Computed values

tetragonal ordered Mo₀.₅W₀.₅O₃ in P4mm, -1.6% uniaxial strain along [110] / PBEsol (remark: doubtful) / electron effective mass m*: 0.31 m₀
FeB-type zirconium monogermanide, at 2 GPa / optB86b-vdW / average volume per atom: 18.6 Å^3/atom
orthorhombic CaTi₂O₄ in Cmcm, +0.5% biaxial strain in the (001) plane / PET-MAD-S 1.6 (machine-learned potential) / elastic strain energy: 0.518 meV per atom / half-trace of the in-plane stress tensor (compression negative): 1.569 GPa
rhombohedral LaAlSe₃ in R3̄c / MACE-MPA-0+D3(BJ) (machine-learned potential) / ΔHf: -1.38 eV per atom
tetragonal Au₁₅AgSn₄ in P4/mmm / r2SCAN / near-Fermi-level density of states (DOS, window half-width ≈ 0.4 eV): 0.334 states/eV per atom
Y2Sc2InN5 in Imm2 / r2SCAN / average volume per atom: 13.0 Å^3/atom
trigonal Au₄In₃Sn₂Sb in P3m1 / PBEsol / calculated bandgap: 0.00 eV
monoclinic ordered Y₃Sc₀.₅Al₀.₅N₄ in P2/m / r2SCAN / hole effective mass mh* harmonically averaged over directions: 0.399 m₀